Computed values

Cs2In3 (No. 139) by r2SCAN + SOC (remark: The undoped crystal's own electrons and holes change the coefficient by 10 μV/K or more up to 10²⁰ per cm³ at 300 K, up to 10²⁰ at 600 K and up to 10²⁰ at 900 K, and the second set's often at heavier doping and lower temperature too. Those values, of which some even have their sign reversed, hang on the gap, and on giving electrons and holes the same relaxation time. r2SCAN can close a real gap. HSE06 gives these bands a gap of 0.16 eV) → intrinsic carrier concentration ni at T = 300 K 1e+19 cm⁻³, intrinsic carrier concentration ni at T = 600 K 2.9e+19 cm⁻³, intrinsic carrier concentration ni at T = 900 K 5.7e+19 cm⁻³
Sr2MgP2 (No. 36) by r2SCAN + SOC → intrinsic carrier concentration ni at T = 900 K 3.1e+15 cm⁻³
Ga2TeSe2 (No. 109) by r2SCAN + SOC → intrinsic carrier concentration ni at T = 900 K 1e+15 cm⁻³
Li2PdO2 (Immm) by r2SCAN + SOC → intrinsic carrier concentration ni at T = 900 K 3.4e+16 cm⁻³
rhombohedral AgBiSe2 (R-3m) by r2SCAN + SOC (remark: The undoped crystal's own electrons and holes change the coefficient by 10 μV/K or more up to 10¹⁸ per cm³ at 300 K, up to 10¹⁹ at 600 K and up to 10²⁰ at 900 K, and the second set's often at heavier doping and lower temperature too. Those values hang on the gap, and on giving electrons and holes the same relaxation time. r2SCAN usually makes a gap too narrow. HSE06 gives these bands a gap of 0.38 eV) → intrinsic carrier concentration ni at T = 300 K 1.8e+17 cm⁻³, intrinsic carrier concentration ni at T = 600 K 6.4e+18 cm⁻³, intrinsic carrier concentration ni at T = 900 K 3.1e+19 cm⁻³
antiperovskite Sc3AlC by r2SCAN + SOC (remark: The undoped crystal's own electrons and holes change the coefficient by 10 μV/K or more up to 10²⁰ per cm³ at 300 K, up to 10²¹ at 600 K and up to 10²¹ at 900 K, and the second set's often at heavier doping and lower temperature too. Those values, of which some even have their sign reversed, hang on the overlap, and on giving electrons and holes the same relaxation time. r2SCAN can close a real gap. HSE06 gives these bands no gap) → intrinsic carrier concentration ni at T = 300 K 1.5e+20 cm⁻³, intrinsic carrier concentration ni at T = 600 K 2.3e+20 cm⁻³, intrinsic carrier concentration ni at T = 900 K 3.7e+20 cm⁻³
BaScS2F (P4/mmm) by r2SCAN + SOC → intrinsic carrier concentration ni at T = 900 K 2.5e+15 cm⁻³
Au2SnF8 (No. 2) by r2SCAN + SOC (remark: The undoped crystal's own electrons and holes change the coefficient by 10 μV/K or more up to 10¹⁸ per cm³ at 900 K, and the second set's often at heavier doping and lower temperature too. Those values hang on the gap, and on giving electrons and holes the same relaxation time. r2SCAN usually makes a gap too narrow. HSE06 gives these bands a gap of 3.03 eV; The holes are so heavy that they may hop rather than move in bands, which the calculation assumes) → intrinsic carrier concentration ni at T = 900 K 4.8e+16 cm⁻³
Rb2Hg2PdBr8 (C2/m) by r2SCAN + SOC (remark: The undoped crystal's own electrons and holes change the coefficient by 10 μV/K or more up to 10¹⁸ per cm³ at 900 K, and the second set's often at heavier doping and lower temperature too. Those values hang on the gap, and on giving electrons and holes the same relaxation time. r2SCAN usually makes a gap too narrow. HSE06 gives these bands a gap of 2.71 eV; The holes are so heavy that they may hop rather than move in bands, which the calculation assumes) → intrinsic carrier concentration ni at T = 900 K 5.9e+16 cm⁻³
ordered HfSe1.5S1.5 (No. 6) by r2SCAN + SOC (remark: The undoped crystal's own electrons and holes change the coefficient by 10 μV/K or more up to 10¹⁸ per cm³ at 600 K and up to 10¹⁹ at 900 K, and the second set's often at heavier doping and lower temperature too. Those values hang on the gap, and on giving electrons and holes the same relaxation time. r2SCAN usually makes a gap too narrow. HSE06 gives these bands a gap of 1.21 eV) → intrinsic carrier concentration ni at T = 600 K 7.7e+16 cm⁻³, intrinsic carrier concentration ni at T = 900 K 1.7e+18 cm⁻³
GeAs4Se8 (No. 216) by HSE06 + SOC → intrinsic carrier concentration ni at T = 600 K 2e+16 cm⁻³, intrinsic carrier concentration ni at T = 900 K 6.5e+17 cm⁻³
IrSb2 (No. 14) by r2SCAN + SOC (remark: The undoped crystal's own electrons and holes change the coefficient by 10 μV/K or more up to 10¹⁸ per cm³ at 600 K and up to 10¹⁹ at 900 K, and the second set's often at heavier doping and lower temperature too. Those values hang on the gap, and on giving electrons and holes the same relaxation time. HSE06 gives these bands a gap of 0.81 eV) → intrinsic carrier concentration ni at T = 300 K 5.5e+14 cm⁻³, intrinsic carrier concentration ni at T = 600 K 5.8e+17 cm⁻³, intrinsic carrier concentration ni at T = 900 K 8.1e+18 cm⁻³
In7Te10 (No. 155) by HSE06 → intrinsic carrier concentration ni at T = 900 K 6.9e+15 cm⁻³
MgCdGe2As4 (I-4) by r2SCAN + SOC (remark: The undoped crystal's own electrons and holes change the coefficient by 10 μV/K or more up to 10¹⁸ per cm³ at 900 K, and the second set's often at heavier doping and lower temperature too. Those values hang on the gap, and on giving electrons and holes the same relaxation time. r2SCAN usually makes a gap too narrow. HSE06 gives these bands a gap of 1.10 eV) → intrinsic carrier concentration ni at T = 600 K 5.4e+15 cm⁻³, intrinsic carrier concentration ni at T = 900 K 1.5e+17 cm⁻³
Ag2PdO2 (No. 71) by HSE06 + SOC → intrinsic carrier concentration ni at T = 600 K 2.1e+15 cm⁻³, intrinsic carrier concentration ni at T = 900 K 1.5e+17 cm⁻³
Ag2HgGeTeS3 (No. 8) by HSE06 + SOC → intrinsic carrier concentration ni at T = 600 K 1.2e+16 cm⁻³, intrinsic carrier concentration ni at T = 900 K 3.2e+17 cm⁻³
Th2AlH4 (No. 140) by r2SCAN + SOC (remark: The undoped crystal's own electrons and holes change the coefficient by 10 μV/K or more up to 10²¹ per cm³ at 300 K, up to 10²¹ at 600 K and up to 10²¹ at 900 K, and the second set's often at heavier doping and lower temperature too. Those values hang on the overlap, and on giving electrons and holes the same relaxation time. r2SCAN can close a real gap. HSE06 gives these bands no gap) → intrinsic carrier concentration ni at T = 300 K 1.6e+21 cm⁻³, intrinsic carrier concentration ni at T = 600 K 1.6e+21 cm⁻³, intrinsic carrier concentration ni at T = 900 K 1.8e+21 cm⁻³
NbTe4 (No. 124) by HSE06 + SOC → intrinsic carrier concentration ni at T = 300 K 1.1e+21 cm⁻³, intrinsic carrier concentration ni at T = 600 K 1.1e+21 cm⁻³, intrinsic carrier concentration ni at T = 900 K 1.2e+21 cm⁻³
As2Se2S (No. 12) by HSE06 + SOC → intrinsic carrier concentration ni at T = 600 K 4.4e+14 cm⁻³, intrinsic carrier concentration ni at T = 900 K 4.9e+16 cm⁻³
Mg2Si2As3P (No. 5) by HSE06 + SOC → intrinsic carrier concentration ni at T = 900 K 5.1e+14 cm⁻³
BaSr3Bi4O12 (No. 1) by HSE06 + SOC → intrinsic carrier concentration ni at T = 600 K 6.2e+15 cm⁻³, intrinsic carrier concentration ni at T = 900 K 2.7e+17 cm⁻³
Cu2ZnGeSe2S2 (Fmm2) by r2SCAN + SOC (remark: The undoped crystal's own electrons and holes change the coefficient by 10 μV/K or more up to 10¹⁸ per cm³ at 600 K and up to 10¹⁹ at 900 K, and the second set's often at heavier doping and lower temperature too. Those values, of which some even have their sign reversed, hang on the gap, and on giving electrons and holes the same relaxation time. r2SCAN usually makes a gap too narrow. HSE06 gives these bands a gap of 1.13 eV) → intrinsic carrier concentration ni at T = 300 K 2.2e+15 cm⁻³, intrinsic carrier concentration ni at T = 600 K 4.6e+17 cm⁻³, intrinsic carrier concentration ni at T = 900 K 4.6e+18 cm⁻³
2H-WTe2 by HSE06 + SOC → intrinsic carrier concentration ni at T = 600 K 8.3e+15 cm⁻³, intrinsic carrier concentration ni at T = 900 K 4e+17 cm⁻³
orthorhombic inverse perovskite Ca3GeO (No. 62) by HSE06 + SOC → intrinsic carrier concentration ni at T = 300 K 1.6e+13 cm⁻³, intrinsic carrier concentration ni at T = 600 K 3.2e+16 cm⁻³, intrinsic carrier concentration ni at T = 900 K 5.9e+17 cm⁻³
Hf2Ru3Sb2 (No. 160) by HSE06 + SOC → intrinsic carrier concentration ni at T = 600 K 1.1e+16 cm⁻³, intrinsic carrier concentration ni at T = 900 K 6.6e+17 cm⁻³
As2TeSe2 (No. 166) by r2SCAN + SOC (remark: The undoped crystal's own electrons and holes change the coefficient by 10 μV/K or more up to 10¹⁹ per cm³ at 600 K and up to 10²⁰ at 900 K, and the second set's often at heavier doping and lower temperature too. Those values, of which some even have their sign reversed, hang on the gap, and on giving electrons and holes the same relaxation time. r2SCAN usually makes a gap too narrow. HSE06 gives these bands a gap of 0.52 eV) → intrinsic carrier concentration ni at T = 300 K 3e+16 cm⁻³, intrinsic carrier concentration ni at T = 600 K 2.4e+18 cm⁻³, intrinsic carrier concentration ni at T = 900 K 1.6e+19 cm⁻³
ScZn3P3 (No. 194) by r2SCAN + SOC (remark: The undoped crystal's own electrons and holes change the coefficient by 10 μV/K or more up to 10¹⁹ per cm³ at 600 K and up to 10²⁰ at 900 K, and the second set's often at heavier doping and lower temperature too. Those values hang on the gap, and on giving electrons and holes the same relaxation time. r2SCAN usually makes a gap too narrow. HSE06 gives these bands a gap of 0.74 eV) → intrinsic carrier concentration ni at T = 300 K 9.7e+16 cm⁻³, intrinsic carrier concentration ni at T = 600 K 5.6e+18 cm⁻³, intrinsic carrier concentration ni at T = 900 K 2.8e+19 cm⁻³
HoCuPb (P63mc) by HSE06 → intrinsic carrier concentration ni at T = 300 K 4.7e+20 cm⁻³, intrinsic carrier concentration ni at T = 600 K 4.9e+20 cm⁻³, intrinsic carrier concentration ni at T = 900 K 5.2e+20 cm⁻³
wurtzite CdSe (No. 186) by r2SCAN + SOC (remark: The undoped crystal's own electrons and holes change the coefficient by 10 μV/K or more up to 10¹⁸ per cm³ at 900 K, and the second set's often at heavier doping and lower temperature too. Those values hang on the gap, and on giving electrons and holes the same relaxation time. r2SCAN usually makes a gap too narrow. HSE06 gives these bands a gap of 1.45 eV) → intrinsic carrier concentration ni at T = 600 K 7.1e+14 cm⁻³, intrinsic carrier concentration ni at T = 900 K 4e+16 cm⁻³
LaRhC2 (P41) by r2SCAN + SOC (remark: The undoped crystal's own electrons and holes change the coefficient by 10 μV/K or more up to 10²⁰ per cm³ at 300 K, up to 10²⁰ at 600 K and up to 10²¹ at 900 K, and the second set's often at heavier doping and lower temperature too. Those values hang on the gap, and on giving electrons and holes the same relaxation time. r2SCAN can close a real gap. HSE06 gives these bands a gap of 0.19 eV) → intrinsic carrier concentration ni at T = 300 K 5.3e+19 cm⁻³, intrinsic carrier concentration ni at T = 600 K 1.6e+20 cm⁻³, intrinsic carrier concentration ni at T = 900 K 3.1e+20 cm⁻³
CsHgBr3 (No. 152) by r2SCAN + SOC → intrinsic carrier concentration ni at T = 900 K 1.1e+16 cm⁻³
BaIr4S8 (C2/m) by r2SCAN + SOC (remark: The undoped crystal's own electrons and holes change the coefficient by 10 μV/K or more up to 10¹⁹ per cm³ at 900 K, and the second set's often at heavier doping and lower temperature too. Those values hang on the gap, and on giving electrons and holes the same relaxation time. r2SCAN usually makes a gap too narrow. HSE06 gives these bands a gap of 1.61 eV) → intrinsic carrier concentration ni at T = 600 K 1.8e+16 cm⁻³, intrinsic carrier concentration ni at T = 900 K 1.1e+18 cm⁻³